Computed values

amorphous Ga-Zn oxide (Ga:Zn = 1:1), Ga atom (bonded to 4 O; 3.53 Å from the defect) at an O vacancy with one H 2.2 Å away (charge -1; as H on metal; the missing O was bonded to 1 Ga and 3 Zn; the metals nearest to the vacant site are Zn at 1.5 Å, Zn at 1.9 Å, Zn at 2.1 Å, Ga at 2.3 Å and Ga at 3.4 Å) / DFT (r2SCAN) (remark: such values missed their lab check; a learned potential made the glass; the structure isn't a minimum in HSE06; metals trap two of the electrons) / quadrupole coupling C_Q of ⁷¹Ga: 10.5 MHz / field-gradient asymmetry η: 0.86
Si(111) with a single hydrogen atom chemisorbed on each first-layer silicon atom, etch step (*Si)2SiBr2 → the surface without it + SiBr2(g) (SiBr2 leaving; once the site has reacted with 1 HBr), 1.15 nm² slab model / r2SCAN+rVV10 (remark: the saddle may be that of another motion) / change in the cell's outward dipole (at the transition state, from the surface before the step): 0.11 e Å
Ge on Mo's site in amorphous MoN, mean over sites / RPBE on r2SCAN geometries (remark: not checked against measurements; a learned potential made the glass) / substitution energy (against bulk Ge and bulk Mo): 2.16 eV
aqueous [Ga(C7H6N2)(OH)(H2O)4]²⁺, octahedral, singlet, ligand bound by 1 ring N, protonated at ring N; ligand, in any protonation state: benzimidazole / ωB97M-V/SMD//B3LYP-D4 with no outer waters / Wiberg bond order from Ga to the ligand's ring N: 0.48 / Wiberg bond order from Ga to hydroxide: 0.68 / lowest Wiberg bond order from Ga to water: 0.33 / highest Wiberg bond order from Ga to water: 0.35
bare monoclinic HfO2(-111), surface Hf atom (bonded to 6 O, and to O of the adsorbate; 1.3 Å below the adsorbate-free surface's top heavy atom) beside intact adsorbed AlMe2(OiPr), coverage 0.76 per nm² / r2SCAN on r2SCAN+rVV10 geometries / Bader charge of Hf (ground state): 2.66 e / Bader charge of Hf (with the core hole, counting its charge): 2.79 e
reaction SiH3N(CH3)2* → SiH2N(CH3)2* + H* on Si-terminated Mo3Si(110) precovered with 3.0 CO per nm², lateral cell area: 1.35 nm² / harmonic transition-state theory on RPBE//rev-vdW-DF2 (remark: may be too fast, as any rise to the separated fragments isn't counted) / log10 of the forward rate constant in s⁻¹ (200 °C): 13.0 / log10 of the forward rate constant in s⁻¹ (300 °C): 13.1 / log10 of the forward rate constant in s⁻¹ (400 °C): 13.1 / log10 of the reaction probability per collision from the gas (300 °C, if the layer doesn't block it): 0.0
substitutional Sn on the W site in amorphous Ni55W45, average over sites / DFT (r2SCAN) (remark: not checked against measurements; a learned potential made the glass; only 1 site gave a value; sites were chosen for an easy hop of the host's atom) / binding energy to a neighbouring W vacancy (positive if they attract): 0.69 eV / barrier to hop into a neighbouring W vacancy: 0.20 eV
AlN(10-10) with all outermost Al and N atoms singly capped by F and H respectively, etch step *Al + *NH + HF(g) + H2O(g) → *Al-F + *NH-H + H2O(g) (HF splitting its H-F bond over Al and NH, with H2O as the proton's relay), 0.93 nm² slab model / r2SCAN+rVV10 (remark: the saddle covers only a later part of the step; charges from the smooth valence density) / Bader charge of the reacting Al atom at the transition state: 2.47 e / Bader charge of the reacting N atom at the transition state: -1.96 e / Bader charge of the reacting F atom at the transition state: -0.89 e / Bader charge of the reacting O atom at the transition state: -1.26 e
Al(N(CH3)2)F2 adsorbed at the Al/Ru-terminated (110) face of RuAl / detailed balance with unit sticking on rev-vdW-DF2 (remark: this method missed its lab check on binding energies) / log10 of the desorption rate constant in s⁻¹ (200 °C): -5.9 / log10 of the desorption rate constant in s⁻¹ (300 °C): -1.7 / log10 of the desorption rate constant in s⁻¹ (400 °C): 1.2
GaN, Be–Ca defect pair (Be_Ga–Ca_Ga), μ_tot(q = +1) = 1 μB, μ_tot(q = 0) = 0 μB / hybrid DFT (HSE06) (remark: such energies were too low in their lab check) / vertical emission energy if radiative (electron capture at charge +1): 1.70 eV / vertical photoionization energy (hole release from charge +1): 1.52 eV
acetic acid adsorbed on bare anatase TiO2(001), coverage 0.78 per nm², intact / r2SCAN+rVV10 (remark: the real surface's reconstruction is left out; the surface is metastable, as it has a lower form; at best metastable, as a reacted form is lower in r2SCAN+rVV10; a bond of the surface opens) / adsorption energy (negative if bound): -2.17 eV
nonpolar orthorhombic Pbcn polymorph of HfO2 at cation fractions of 6.25% Sc and 6.25% V, cell and ions relaxed to zero stress, single Hf28Sc2V2O64 SQS cell / r2SCAN+rVV10 / effective coordination number of O: 2.8 / mean bond length of O: 2.049 Å
rhombohedral AlF3, Al-site Ca (Ca_Al) / DFT (r2SCAN) / distance from the Ca atom to its nearest neighbour, F (charge 0): 2.11 Å / displacement of the Ca atom from the lattice site (charge 0): 0.06 Å / distance from the Ca atom to its nearest neighbour, F (charge -1): 2.13 Å / displacement of the Ca atom from the lattice site (charge -1): 0.00 Å
4H-SiC(000-1) that is otherwise covered with H, reaction PH3(g) → PH2* + H* (dissociative adsorption) at two neighbouring top atoms (bare C and bare C), lateral cell area of 0.98 nm² / r2SCAN+rVV10 / length of the new P-C bond in the product: 1.85 Å / length of the new H-C bond in the product: 1.10 Å
W(110)/a-Al2O3/W(110) (+6.2 O/nm²), O atom (bonded to 2 Al at 1.77 to 1.87 Å and 1 W at 2.53 Å; bonded to the added W; 4.6 Å into the amorphous Al2O3 from the electrode's outer plane) at W on Al's site (2.4 Å into the amorphous Al2O3 from the electrode's outer plane) in a stack / r2SCAN ΔSCF (remark: atoms' shifts narrowly missed their lab check; one small model of the interface; the stack has a lower, rebuilt form; includes a wider rearrangement of the stack; the shift's zero is unsure by a few tenths of an eV) / core-level O 1s binding-energy shift (relative to the mean line 3 to 5.5 Å from the metal in the amorphous Al2O3 without the defect): -2.14 eV
Ta adatom on Rh(100) / r2SCAN+rVV10 (remark: this method missed its lab check on metal adatoms; the program warned about an electronic state; one such structure, met by chance) / adsorption energy from the free atom, once it has entered or rearranged the surface: -9.159 eV
P-4m2 InAlP2 doped with 1.4×10^21 cm^-3 Se on P sites (6.25% substitution), ordered alloy, periodic dopants in charge state q = 0, undoped lattice parameters from r2SCAN, w/o SOC / TASK on r2SCAN geometries (remark: not checked against measurements) / Fermi level above the conduction band edge (undoped host with as many electrons in rigid bands): 0.275 eV / density of states at the Fermi level (undoped host with as many electrons in rigid bands): 6.9e+21 per eV per cm³
α-cristobalite SiO2(101) slab bearing 4.9 single silanols (≡Si-OH) per square nanometer of surface, band of the antisymmetric Mo-Cl stretch of Cl bonded to Mo (one mode per cell) at the reacting site after the step O-MoCl4* + N2H4 → O-MoCl3(NHNH2)* + HCl (earlier: MoCl5 binds at O-H and loses Cl as HCl), A_cell = 1.6 nm² / r2SCAN+rVV10 (remark: not checked against measurements; the product may have lower forms) / infrared intensity (per cell, field normal to the surface): 0.0 km/mol
N on C's site with added H near the interface of nitrided SiO2 on the polar faces of 4H-SiC, 6.4 Å into the 4H-SiC from interface 1 (4H-SiC Si face (0001), SiO2 nitrided) / TASK (remark: one site in one model; shallow levels aren't counted; its depth differs with its charge) / stable charge with the Fermi level at the VBM of 4H-SiC: 2 e / stable charge with the Fermi level at the CBM of 4H-SiC: 0.00 e
β-Si3N4(0001) with 6.0 NH2 and 6.0 NH per nm², etch step (*N)2(*NH)SiF + HF(g) → (*N)2SiF2···*NH2 (HF adding across the Si-N back bond (to *NH); biaxially strained by +4%), 1.62 nm² cell / HSE06-D3(BJ)//r2SCAN+rVV10 with a CCSD(T) cluster correction (remark: not checked against measurements) / adsorption energy before reaction (negative if bound): -0.76 eV
gaseous HfCpF, name: (cyclopentadienyl)fluorohafnium / binary-encounter-Bethe (BEB) theory on G0W0 levels//ωB97X-D3(BJ) (remark: not checked against measurements; spin-contaminated) / peak total electron-impact ionization cross section: 18.2 Å² / electron energy at the peak of the ionization cross section: 71 eV
short-circuited NiAl(110)/wurtzite AlN(0001)/NiAl(110) capacitor, 8 cation planes thick, CsCl-type NiAl strained to fit the film, abrupt single-domain model, polarized from bottom to top, with one N moved from the film's outermost layer into the electrode at the bottom interface, one per 42 Å², neutral cell, planes counted from the interface that the polarization points away from / r2SCAN+rVV10 (remark: not checked against measurements; the electrode is strained by up to 6.0%; an electrode reconstructed) / density of states at the Fermi level in cation plane 1: 0.0074 per eV per cation / density of states at the Fermi level in cation plane 2: 0.00070 per eV per cation / density of states at the Fermi level in cation plane 3: 7.3e-05 per eV per cation / density of states at the Fermi level in cation plane 4: 1e-05 per eV per cation / density of states at the Fermi level in cation plane 5: 5.1e-05 per eV per cation / density of states at the Fermi level in cation plane 6: 0.00029 per eV per cation
aqueous oxidation of the Si-H bond of Si(OH)-H on an edge of a ten-atom cage cut from silicon and capped with H, as on a (100) face (a cluster model of silicon) by H2O2 with F⁻, cluster + 3 explicit waters, 1 mol dm⁻³ etchant as a preassociated complex, competing non-lowest path, multistep oxidation / ωB97M-V/C-PCM//B3LYP-D4 (remark: this method missed its lab check; probably too high, as this functional overestimates saddles with a long O-O bond) / Gibbs energy barrier at 25 °C (largest rise from the reactants or any minimum reached first): 99.1 kJ/mol
amorphous multicomponent oxide with In, Ga and Zn cations in a mole ratio of 5:1:6, In atom (bonded to 5 O at 2.08 to 2.33 Å), quenched structure 5, no defects / r2SCAN with semicore states (remark: such values missed their lab check, which had only other elements; a learned potential made the glass) / quadrupole coupling C_Q of ¹¹⁵In: 338 MHz